DFT results

At the PBEsol level, neutral Ni on the Li site (Ni_{Li}) (site 2 of 2) in Li2FeNiO4 (space group I-4m2) (32-atom cell, chemical potentials of the pure elements) shows a defect formation energy of 3.36 eV.
At the PET-OMAD-S (machine-learned potential) level, a neutral missing Se atom (v_{Se}) (site 2 of 4) in Pb6SnSe7 (space group I4/mmm) (28-atom cell, chemical potentials of the pure elements) shows a defect formation energy of 1.91 eV.
According to MACE-MPA-0 (machine-learned potential), a neutral missing S atom (v_{S}) (next to 1 Cd and 3 Zn) in ordered Mg0.25Cd0.25Zn0.5S (space group P3m1) (32-atom cell, chemical potentials of the pure elements) has a defect formation energy of 3.21 eV.
At the r2SCAN level, a neutral O vacancy (next to 1 Hf and 1 Ti) in Ba3HfTi2O9 (space group Cmm2) (30-atom cell, from the pure elements) (remark: doubtful: it includes the strain energy of another functional's geometry) shows a defect formation energy of 6.58 eV.